DFT results

PET-MAD-S 1.6 (machine-learned potential) predicts that trigonal magnesium beryllium cadmium telluride Mg₂BeCd₃Te₆ (space group P3m1) has a formation enthalpy of -0.7 eV per atom.